Computed values

MeNH2 adsorbed on Ru(0001), with a full layer of H in fcc hollows, coverage 0.99 per nm², intact
functional: r2SCAN+rVV10
shortest bond from adsorbate N to surface Ru: 2.39 Å
largest adsorption-induced change in C-N bond length: 0.006 Å
largest adsorption-induced change in C-H bond length: -0.005 Å
largest adsorption-induced change in N-H bond length: 0.004 Å